* tantalum nitride Ta2N (P-31m, #162), migration of the P interstitial, ground state P on an N site with that N atom ejected, highest saddle for diffusion in the (001) plane, P coordinated by 6 Ta and 2 N, host Ta relaxed off lattice sites: r2SCAN closest P-Ta contact 2.21 Å, closest P-N contact 2.77 Å, off-centre distance of phosphorus from the closest ideal tantalum site (vacated) 1.50 Å, jump length of P 3.04 Å